DFT results

## HfTi2N3 (I4/mmm), neutral Hf vacancy, 30-atom cell
r2SCAN results
electronic DOS in a window of about ±0.4 eV centered on the Fermi energy: 0.319 states/eV per atom

## ZrTiS$_2$Se$_2$ (P-3m1, trigonal), H$_\text{i}^{×}$, 24-site supercell
LDA results
remark: doubtful
electronic DOS in a window of about ±0.4 eV centered on the Fermi energy: 0.263 states/eV per atom

## RhPtCo3Al10 (Pm)
r2SCAN results
electronic DOS in a window of about ±0.4 eV centered on the Fermi energy: 0.369 states/eV per atom

## MnGa$_4$ (Im-3m, cubic), C$_\text{i}^{×}$, 30-site supercell
PBEsol results
electronic DOS in a window of about ±0.4 eV centered on the Fermi energy: 0.347 states/eV per atom
spin polarization near the Fermi level: 2.32 %
net spin magnetization integrated over the cell: 0.246 Bohr magnetons
highest spin magnetic moment among all atomic sites: 0.921 Bohr magnetons

## VMo$_3$N$_4$ (P-3m1, trigonal), v$_\text{N}^{×}$ (next to 3 Mo and 3 V), 32-site supercell
vdW-DF results
electronic DOS in a window of about ±0.4 eV centered on the Fermi energy: 0.478 states/eV per atom

## SnGe$_2$CSi$_8$ (Cm, monoclinic)
PBE results
electronic DOS in a window of about ±0.4 eV centered on the Fermi energy: 0.100 states/eV per atom
Γ-point frequency of the computational cell's topmost phonon branch: 654.8 cm⁻¹

## HfTaC$_2$ (R-3m, rhombohedral), W$_\text{Ta}$, W doping level: 14.3%
LDA results
electronic DOS in a window of about ±0.4 eV centered on the Fermi energy: 0.286 states/eV per atom

## TiFeS$_2$ (P-3m1, trigonal)
RPBE results
remark: doubtful
electronic DOS in a window of about ±0.4 eV centered on the Fermi energy: 0.753 states/eV per atom
spin polarization near the Fermi level: -57.55 %
highest spin magnetic moment among all atomic sites: 2.746 Bohr magnetons

## NiMn (P4/mmm, tetragonal), Cu$_\text{Ni}$, on 1 of 18 sublattice sites
PBEsol results
electronic DOS in a window of about ±0.4 eV centered on the Fermi energy: 0.910 states/eV per atom
net spin magnetization integrated over the cell: 0.000 Bohr magnetons
highest spin magnetic moment among all atomic sites: 2.691 Bohr magnetons

## HfTiVN$_3$ (P3m1, trigonal)
optB88-vdW results
electronic DOS in a window of about ±0.4 eV centered on the Fermi energy: 0.533 states/eV per atom

## Cu3Au-type HfIr$_3$, V$_\text{Hf}^{×}$, 32-site supercell
PBEsol results
electronic DOS in a window of about ±0.4 eV centered on the Fermi energy: 0.869 states/eV per atom

## W$_6$Mo (P-1, triclinic)
PBE results
electronic DOS in a window of about ±0.4 eV centered on the Fermi energy: 0.507 states/eV per atom

## NbMoS$_2$Se$_2$ (P-6m2, hexagonal), Nb$_\text{Mo}^{×}$, 24-site supercell
PBE+D3(BJ) results
remark: doubtful
electronic DOS in a window of about ±0.4 eV centered on the Fermi energy: 0.550 states/eV per atom

## Ni$_3$PtSi$_4$ (Pm, monoclinic)
LDA results
electronic DOS in a window of about ±0.4 eV centered on the Fermi energy: 0.294 states/eV per atom

## rutile-type IrO$_2$, Sb$_\text{Ir}$, Sb doping level: 25%
MS2 results
remark: doubtful: the average over energy may be far from the value at the Fermi level itself, and can even change the other way
electronic DOS in a window of about ±0.4 eV centered on the Fermi energy: 0.352 states/eV per atom

## Ta2AsP (Imm2), Si substituting for P, under -1% of biaxial strain in the (001) plane ({001} on the underlying tetragonal axes), 11.1% Si
PBE results
electronic DOS in a window of about ±0.4 eV centered on the Fermi energy: 0.221 states/eV per atom

## Ir$_2$PdNiSi$_4$ (Pm, monoclinic)
PBEsol results
electronic DOS in a window of about ±0.4 eV centered on the Fermi energy: 0.262 states/eV per atom

## LaB$_6$ (Pm-3m, cubic), Ca$_\text{La}$, on 1 of 8 sublattice sites
r2SCAN results
electronic DOS in a window of about ±0.4 eV centered on the Fermi energy: 0.126 states/eV per atom

## CuRh2S4 (I41/amd), Ga substituting for Cu, 1 in 4
PBE results
remark: doubtful
electronic DOS in a window of about ±0.4 eV centered on the Fermi energy: 0.302 states/eV per atom

## TiCoSi (P-62m, hexagonal), As$_\text{Si}$ (next to 3 Co and 6 Ti), As doping level: 11.1%
PBEsol results
electronic DOS in a window of about ±0.4 eV centered on the Fermi energy: 0.766 states/eV per atom

## IrPtSi$_2$ (P2$_1$/m, monoclinic), As$_\text{Si}$ (6-fold site), on 1 of 16 sublattice sites
PBEsol results
electronic DOS in a window of about ±0.4 eV centered on the Fermi energy: 0.174 states/eV per atom

## rutile VO$_2$, +1.6% biaxial strain in the (001) plane
WC results
electronic DOS in a window of about ±0.4 eV centered on the Fermi energy: 0.507 states/eV per atom
spin polarization near the Fermi level: 77.89 %
highest spin magnetic moment among all atomic sites: 1.014 Bohr magnetons

## Mg$_3$ZnSe$_4$ (Pm-3m, cubic)
PBEsol results
remark: doubtful
electronic DOS in a window of about ±0.4 eV centered on the Fermi energy: 0.068 states/eV per atom

## InAlAsSb (R3m, rhombohedral)
WC results
electronic DOS in a window of about ±0.4 eV centered on the Fermi energy: 0.056 states/eV per atom